Q: What does HSE06 hybrid DFT give for a complex of substitutional vanadium on the Si site and substitutional Mg on the Si site in 4H-carborundum (space group #186) (4H polytype, charge +1, spin 1, on the hexagonal site of Si and the quasi-cubic site of Si, about Cs symmetry, nucleus: V with 4 C at 1.82 to 1.97 Å, part of the defect, 3.82 Å from the atom with the most spin)?
A: The net spin on the atom (in its Voronoi cell) is -0.016 electrons and the net d spin on the atom (in its PAW sphere) is -0.015 electrons.

Q: What does r²SCAN on HSE06 geometries give for a Mg–C defect pair (Mg_Hf–C_O) in hafnium(IV) oxide (space group #29) (charge +1, spin 1/2, on the O site with 3 Hf at a mean 2.10 Å, about C1 symmetry, nucleus: C with 2 O at 1.39 to 1.41 Å, 1 Mg at 2.22 Å and 1 Hf at 2.26 Å, part of the defect and with the most spin) (remark: the electron may be partly the host's own)?
A: The net spin on the atom (in its Voronoi cell) is 0.573 electrons.

Task: estimate the DD-PBE0 on HSE06 geometries result for a Na–Au defect pair (Na_i–Au_Si) in elemental silicon (charge -1, spin 1/2, about C1 symmetry, nucleus: Si with 3 Si at 2.32 to 2.40 Å, 1 Au at 2.46 Å and 1 Na at 2.76 Å, 3.85 Å from the atom with the most spin).
Answer: net spin on the atom (in its Voronoi cell) 0.070 electrons